First-principles data

With MS-PBEl, we obtain for MoN (molybdenum mononitride) [P63/mmc, No. 194] a density of states within about 0.2 eV of the Fermi level of 0.356 states/eV per atom. With LDA, we obtain for PbCs2S2O8 [R-3m, No. 166] a volume of 15.4 Å³ per atom. With PBEsol, we obtain for rutile-type zirconium dioxide [P42/mnm, No. 136] (remark: without LO-TO splitting) a highest zone-center phonon frequency of 768 cm⁻¹. As measured, ZrO2 (monoclinic, P21/c) has a highest zone-centre phonon of 757 cm⁻¹ (highest Raman-active mode, Raman spectroscopy). Calculations on RhAuO2 [R-3m, No. 166] (fixed AuCoO2 cell) with LDA yield a calculated smallest direct gap of 0.984 eV. With r²SCAN, we obtain for In2Ga4AlAsSb6 [Cm] a mean electron effective mass of 0.03 electron masses. With r²SCAN, we obtain for RuPd5 [P-62m] (+3% uniaxial strain along [11-20]) a density of states within about 0.2 eV of the Fermi level of 1.847 states/eV per atom, an energy relative to the unstrained cell of 6.820 meV/atom and a uniaxial stress, positive in tension of 4.733 GPa. With PBEsol+D3, we obtain for Sr2AuP [R-3m] (remark: doubtful: it relaxed to a cell whose proportions differ from the given one's by over 8%) a volume of 29.2 Å³ per atom. Calculations on Cs4AuAgAs2 [C2/m] with PBEsol yield a transverse speed of sound in a polycrystal of 1.076 km/s and an elastic Debye temperature of 110.1 K.